DFT results

Crystal & Space group & experiment & Theory & Formation energy [eV per atom] \\
\hline
aragonite CaCO3 & Pnma & formation enthalpy = -1207.1 kJ/mol (aragonite, 298 K) & PBE & -2.3 \\